Computed values

r²SCAN+U gives CsCrC2O6 in R-3 (remark: the magnetic order is undecided) a largest atomic moment of 2.47 μB, a magnetisation of 0.25 T and a lead of parallel spins over the best other order of 0.0 meV per magnetic atom. r²SCAN+U gives manganese perrhenate in P-3m1 a largest atomic moment of 4.21 μB, a magnetisation of 0.00 T and a lead of parallel spins over the best other order of -3 meV per magnetic atom. PBE predicts that LiCr2MoO6 in P1 has a largest atomic moment of 2.17 μB, a magnetisation of 0.00 T and a lead of parallel spins over the best other order of -24 meV per magnetic atom. r²SCAN+U gives VO2 in Pca21 a largest atomic moment of 0.84 μB, a magnetisation of 0.40 T and a lead of parallel spins over the best other order of 11 meV per magnetic atom. r²SCAN+U gives manganese(III) oxychloride in P21/m a largest atomic moment of 3.37 μB, a magnetisation of 0.00 T and a lead of parallel spins over the best other order of -28 meV per magnetic atom. r²SCAN+U+rVV10 predicts that MoLiO2 in Fd-3m has a largest atomic moment of 1.80 μB and a magnetisation of 0.82 T. r²SCAN+rVV10 predicts that IrOF4 in I4/m has a largest atomic moment of 0.84 μB, a magnetisation of 0.00 T and a lead of parallel spins over the best other order of -110 meV per magnetic atom. r²SCAN+U predicts that trivanadium heptaoxide in Cc has a largest atomic moment of 0.66 μB, a magnetisation of 0.12 T and a lead of parallel spins over the best other order of 2.2 meV per magnetic atom. r2SCAN predicts that Sr2NiTaO6 in I4/m has a largest atomic moment of 0.91 μB, a magnetisation of 0.10 T and a lead of parallel spins over the best other order of 0.0 meV per magnetic atom. r²SCAN+U predicts that Mn3NaRb2F12 in P-1 (remark: the magnetic order is undecided) has a largest atomic moment of 3.30 μB, a magnetisation of 0.52 T and a lead of parallel spins over the best other order of 0.0 meV per magnetic atom. r²SCAN+U gives CrO5S in P-1 a largest atomic moment of 2.12 μB, a magnetisation of 0.29 T and a lead of parallel spins over the best other order of 0.4 meV per magnetic atom. r²SCAN+rVV10 predicts that GaZn3IrGd in Cmcm (remark: the magnetic order is undecided) has a largest atomic moment of 7.10 μB, a magnetisation of 0.00 T, a size of the spin polarisation at Fermi level of 0.0 % and a lead of parallel spins over the best other order of -1 meV per magnetic atom. r²SCAN+U gives O1-cobalt(IV) oxide in P-3m1 a largest atomic moment of 1.04 μB, a magnetisation of 0.00 T and a lead of parallel spins over the best other order of -18 meV per magnetic atom. r²SCAN+rVV10 predicts that MnHg4Se5 in R3m has a largest atomic moment of 4.28 μB, a magnetisation of 0.00 T, a size of the spin polarisation at Fermi level of 0.0 % and a lead of parallel spins over the best other order of -79 meV per magnetic atom. r2SCAN predicts that AlPdMnTi in F-43m has a largest atomic moment of 3.42 μB, a magnetisation of 0.00 T, a size of the spin polarisation at Fermi level of 0.0 % and a lead of parallel spins over the best other order of -95.7 meV per magnetic atom. r2SCAN predicts that Yb4SrSi5O17 in P21/m (remark: the magnetic order is undecided) has a largest atomic moment of 0.95 μB, a magnetisation of 0.00 T and a lead of parallel spins over the best other order of 0.0 meV per magnetic atom.